Calculated properties

* beta-Ga2O3 in C2/m, interstitial H, charge +1, no free-carrier scattering, 1e20 defects/cm³, 300 K, relaxation-time approximation: PBEsol (partly with r2SCAN force constants) + T-matrix and Boltzmann transport (remark: the same calculation in r2SCAN missed its lab check on dopants that give free carriers; the defect's scattering is probably a little low; rough, as an atom is too loosely held to be harmonic) phonon frequency (below which 50% of the heat is carried) 2.1 THz, phonon mean free path (below which 50% of the heat is carried) 62 nm
* diamond (C), Bi_C center, defects of charge +1 at 1×10²⁰ cm⁻³, 300 K, single-mode relaxation time approximation, no scattering by free electrons or holes: PBEsol (partly with r2SCAN force constants) + T-matrix and Boltzmann transport (remark: the same calculation in r2SCAN missed its lab check on dopants that give free carriers; from a small supercell, whose images affect the defect strongly) phonon frequency (below which 50% of the heat is carried) 14 THz, phonon mean free path (below which 50% of the heat is carried) 110 nm
* bixbyite In2O3 in Ia-3, vacancy on In's site, C2-symmetric In site, charge -3, no free-carrier scattering, 1e20 defects/cm³, 300 K, relaxation-time approximation: PBEsol (partly with r2SCAN force constants) + T-matrix and Boltzmann transport (remark: the same calculation in r2SCAN missed its lab check on dopants that give free carriers; the defect's scattering is probably a little low; the change in the bonds probably reaches beyond the atoms calculated; a lower structure may have been missed; this charge state may not be the stable one) phonon frequency (below which 50% of the heat is carried) 1.2 THz, phonon mean free path (below which 50% of the heat is carried) 160 nm
* diamond cubic Si, Gd_Si center, 1E20 defects/cm3 of charge +1, Gd relaxes away from the ideal site, no phonon scattering by carriers, single-mode RTA, 300 K: HSE06 (partly with r2SCAN force constants) + T-matrix and Boltzmann transport (remark: the same calculation in r2SCAN missed its lab check on dopants that give free carriers; from a small supercell, whose images affect the defect strongly) phonon frequency (below which 50% of the heat is carried) 1.5 THz, phonon mean free path (below which 50% of the heat is carried) 140 nm
* wurtzite AlN, Hᵢ center, defects of charge -1 at 1×10²⁰ cm⁻³, 300 K, single-mode relaxation time approximation, no scattering by free electrons or holes: PBEsol (partly with r2SCAN force constants) + T-matrix and Boltzmann transport (remark: the same calculation in r2SCAN missed its lab check on dopants that give free carriers; the defect's scattering is probably a little low) phonon frequency (below which 50% of the heat is carried) 4.4 THz, phonon mean free path (below which 50% of the heat is carried) 320 nm
* MgO in Fm-3m, interstitial Li, charge +1, no free-carrier scattering, 1e20 defects/cm³, 300 K, relaxation-time approximation: r2SCAN + T-matrix and Boltzmann transport (remark: this method missed its lab check on dopants that give free carriers; the defect's scattering is probably a little low) phonon frequency (below which 50% of the heat is carried) 5.6 THz, phonon mean free path (below which 50% of the heat is carried) 38 nm
* β-Si3N4 in P63/m, In on Si's site, charge -3, In relaxed off the site, like an interstitial beside a vacancy, no free-carrier scattering, 1e20 defects/cm³, 300 K, relaxation-time approximation: r2SCAN + T-matrix and Boltzmann transport (remark: this method missed its lab check on dopants that give free carriers; the defect's scattering is probably a little low; this method makes the pure crystal's conductivity far too high) phonon frequency (below which 50% of the heat is carried) 3.6 THz, phonon mean free path (below which 50% of the heat is carried) 110 nm
* AlSb in F4̄3m, B_Al center, 1e20 neutral defects per cm³ at 300 K, in the relaxation time approximation: PBEsol (partly with r2SCAN force constants) + T-matrix and Boltzmann transport (remark: the same calculation in r2SCAN missed its lab check) phonon frequency (below which 50% of the heat is carried) 1.1 THz, phonon mean free path (below which 50% of the heat is carried) 680 nm